DFT results

At the SOGGA level, the (110) surface of PbClBr in Pnma (3.9 Å film) shows an EA of 3.66 eV.
According to r2SCAN, the (010) face of SnGeSeTe in R3m, no. 160 (4.2 Å slab) has an EA of 3.84 eV.
According to EV93, the (010) face of InCdAgS3 in Cm, no. 8 (6.1 Å slab) has an EA of 3.76 eV.
According to AM05, the (11-20) face of CrTl2NaCl6 in P-3m1, no. 164 (13.8 Å slab) has an EA of 4.39 eV.
At the PBEsol level, the (100) face of scandium orthoaluminate perovskite (10.4 Å slab) shows an EA of 3.16 eV.
At the SCAN+rVV10 level, the (110) face of NaCl-type radium oxide (10.0 Å slab) shows an EA of 1.29 eV.
At the LDA level, the (11-20) face of GaInPSb in P3m1, no. 156 (8.4 Å slab) shows an EA of 4.06 eV.
According to PBEsol, the (100) face of ordered In0.2Ga0.8Sb in Imm2, no. 44 (4.4 Å slab) has an EA of 3.88 eV.